amorphous InGaZnO4 quenched at 270 K/ps, O atom (bonded to 2 In, 1 Ga and 1 Zn at 1.85 to 2.36 Å), defect-free, melt-quenched sample 7; r2SCAN with semicore states (remark: such values missed their lab check; a learned potential made the glass; the sign means little, as η is near 1); ¹⁷O quadrupolar coupling constant C_Q 2.52 MHz